Calculated properties

Within B3LYP-D4/C-PCM with no outer waters, [Fe(CN)5(H2O)]³⁻(aq) (octahedral, singlet, ligand bound by 5 C; ligand, in any protonation state: cyanide) (remark: a species may have a lower form) is found to have a largest harmonic wavenumber of 3834 cm^-1.

aqueous [Co(C3H4N2)(H2O)5]²⁺ (octahedral, quartet, ligand bound by 1 ring N, protonated at ring N; ligand, in any protonation state: pyrazole) was studied in B3LYP-D4/C-PCM with no outer waters, where its largest harmonic wavenumber equals 3830 cm^-1.

[Cr(C2H6O7P2)(H2O)4]⁺ in aqueous solution (octahedral, quartet, ligand bound by 2 phosphoryl O, protonated at alcohol O and phosphoryl O ×2; ligand, in any protonation state: 1-hydroxyethane-1,1-diphosphonate) was studied in B3LYP-D4/C-PCM with no outer waters, where its largest harmonic wavenumber equals 3797 cm^-1.

Within B3LYP-D4/C-PCM with no outer waters, aqueous CH4S (singlet; ligand, in any protonation state: methanethiolate) is found to have a largest harmonic wavenumber of 3159 cm^-1.

Within B3LYP-D4/C-PCM with no outer waters, aqueous [HfCl2(OH)3(H2O)]⁻ (octahedral, singlet) is found to have a largest harmonic wavenumber of 3842 cm^-1.

Within B3LYP-D4/C-PCM with no outer waters, the [Zr(H2NSO3)(OH)3(H2O)3] species in an aqueous medium (capped octahedral, singlet, ligand bound by 1 sulfuryl O; ligand, in any protonation state: sulfamate) is found to have a largest harmonic wavenumber of 3819 cm^-1.

Within B3LYP-D4/C-PCM with no outer waters, [Ti(H2O)6]3+ in water (oct., spin mult. 2) is found to have a largest harmonic wavenumber of 3806 cm^-1.

[Pb(C3H4N2)(H2O)3]2+ in water (distorted seesaw, singlet, ligand bound by 1 ring N, protonated at ring N; ligand, in any protonation state: imidazole) was studied in B3LYP-D4/C-PCM with no outer waters, where its largest harmonic wavenumber equals 3827 cm^-1.